Simulation summary

r2SCAN+rVV10 run on orthorhombic ordered PbBr0.5Cl1.5 (space group Pmc21, orthorhombic) finished: volume = 27.4 Å³ per atom
PBE run on tetragonal InPt5As (space group P4/mmm, tetragonal) finished: magnetic moment = 0.00 μB per atom
r2SCAN+U run on rhombohedral ReMo2MnLuO12 (space group R3, rhombohedral) finished: computed band gap = 2.58 eV
r2SCAN run on rhombohedral NbAl2LiO6 (space group R3, rhombohedral) finished: volume = 9.5 Å³ per atom
HSE06 run on orthorhombic FeCsO2 (space group Pca21, orthorhombic) finished: computed band gap = 4.84 eV
r2SCAN+rVV10 run on orthorhombic HgTl2I4 (space group Pnma, orthorhombic) finished: density = 6.37 g/cm³, energy above competing phases = 53 meV/atom, cohesive energy = 2.13 eV/atom
r2SCAN run on rhombohedral CrKO2 (space group R-3m, rhombohedral) finished: largest atomic moment = 2.44 μB, magnetisation = 0.00 T, lead of parallel spins over the best other order = -11.3 meV per magnetic atom
r2SCAN+D4 run on monoclinic Bi4Ge5Te11 (space group Cm, monoclinic) finished: magnetic moment = 0.00 μB per atom
PBE run on hexagonal PtBaTe (space group P63mc, hexagonal) finished: density = 7.93 g/cm³, energy above competing phases = 181 meV/atom, cohesive energy = 4.31 eV/atom, states at Fermi level = 0.05 per eV per atom
r2SCANh run on orthorhombic VOCl2 (space group Imm2, orthorhombic) finished: band gap by r2SCANh = 2.81 eV, excess of the least direct gap over the band gap by r2SCANh = 0.17 eV
r2SCAN run on hexagonal ReMoB4 (space group P-6m2, hexagonal) finished: magnetic moment = 0.00 μB per atom
HSE06 run on rhombohedral PtBaF6 (space group R-3, rhombohedral) finished: computed band gap = 4.92 eV